First-principles data

a-Ta45Ti30N25, melt-and-quench method; r2SCAN on PBEsol geometries (remark: a learned potential made the glass); g(EF) 0.62 states/(eV atom)
NiSi in Pnma, random distribution of W on the Ni sublattice, concentration 6% on the nickel sublattice, 3.1 per 100 sites overall; r2SCAN on PBEsol geometries; Fermi-level DOS per atom 0.28 states/(eV atom)